Computed values

Formula  Space group  System  Theory  Remark  Result
zircon-type HfO<sub>4</sub>Si  -  Sc substitutional on Hf (Sc<sub>Hf</sub>), charge +1, spin 1, about C1 symmetry, nucleus: O with 1 Si at 1.60 Å, 1 Hf at 2.19 Å and 1 Sc at 2.29 Å, 2.73 Å from the atom with the most spin  PBEsol on HSE06 geometries  a lower, rearranged state exists  isotropic hyperfine parameter a for ¹⁷O -3.96 MHz; anisotropic part b of the ¹⁷O hyperfine interaction (A∥ = a<sub>iso</sub> + 2b) -4.69 MHz; integrated spin magnetization in the atom's Voronoi volume 0.119 electrons
α-Al<sub>2</sub>O<sub>3</sub>  #167  Mg–N complex (Mg<sub>Al</sub>–N<sub>O</sub>), charge 0, spin 1, about C1 symmetry, nucleus: O with 4 Al at 1.86 to 1.99 Å, 2.58 Å from the atom with the most spin  PBEsol on HSE06 geometries  -  isotropic hyperfine parameter a for ¹⁷O -4.82 MHz; anisotropic part b of the ¹⁷O hyperfine interaction (A∥ = a<sub>iso</sub> + 2b) -6.21 MHz; ¹⁷O C<sub>Q</sub> 1.60 MHz; integrated spin magnetization in the atom's Voronoi volume 0.071 electrons
monoclinic O<sub>2</sub>Zr  -  Nb–Sr complex (Nb<sub>Zr</sub>–Sr<sub>Zr</sub>), charge -2, spin 1/2, about C1 symmetry, nucleus: O with 3 Zr at 2.07 to 2.34 Å and 1 Nb at 2.29 Å, 2.29 Å from the atom with the most spin  DD-PBE0 on HSE06 geometries  -  isotropic hyperfine parameter a for ¹⁷O -0.71 MHz; anisotropic part b of the ¹⁷O hyperfine interaction (A∥ = a<sub>iso</sub> + 2b) -2.92 MHz; integrated spin magnetization in the atom's Voronoi volume 0.028 electrons
baddeleyite-type HfO<sub>2</sub>  -  C–Ta complex (C<sub>O</sub>–Ta<sub>Hf</sub>), charge -2, spin 1/2, on the O site with 4 Hf at a mean 2.20 Å, about C1 symmetry, nucleus: O with 3 Hf at 2.13 to 2.24 Å and 1 Ta at 2.20 Å, 2.2 Å from the atom with the most spin  DD-PBE0 on HSE06 geometries  -  isotropic hyperfine parameter a for ¹⁷O -0.23 MHz; anisotropic part b of the ¹⁷O hyperfine interaction (A∥ = a<sub>iso</sub> + 2b) -4.89 MHz; ¹⁷O C<sub>Q</sub> -1.06 MHz; integrated spin magnetization in the atom's Voronoi volume 0.048 electrons
HfZrO4  Pc  Mg on Hf's site next to Ta on Hf's site, polar orthorhombic phase, Hf and Zr in alternate (001) planes, charge -2, spin 1/2, about C1 symmetry, nucleus: O with 2 Zr at 2.11 to 2.18 Å, 1 Mg at 2.14 Å and 1 Ta at 2.19 Å, 2.19 Å from the atom with the most spin  DD-PBE0 on HSE06 geometries  -  isotropic hyperfine parameter a for ¹⁷O 0.53 MHz; anisotropic part b of the ¹⁷O hyperfine interaction (A∥ = a<sub>iso</sub> + 2b) -3.99 MHz; ¹⁷O C<sub>Q</sub> 0.96 MHz; integrated spin magnetization in the atom's Voronoi volume 0.039 electrons
β-Ga2O3  C2/m  vanadium (V, which isn't a vacancy) on Ga's site, charge +1, spin 1/2, on the Ga site with 6 O at a mean 2.00 Å, about Cs symmetry, nucleus: O with 2 Ga at 1.87 to 2.01 Å and 1 V at 1.88 Å, 1.88 Å from the atom with the most spin, mean of 2 alike  DD-PBE0 on HSE06 geometries  -  isotropic hyperfine parameter a for ¹⁷O 5.33 MHz; anisotropic part b of the ¹⁷O hyperfine interaction (A∥ = a<sub>iso</sub> + 2b) -5.06 MHz; ¹⁷O C<sub>Q</sub> 3.02 MHz; integrated spin magnetization in the atom's Voronoi volume 0.004 electrons